DFT results

HSE gives ScIrGa<sub>2</sub> in Cmcm, #63 (at 6 GPa) a min. optical phonon freq. at Γ (imag. as negative) of 67.42 cm^-1.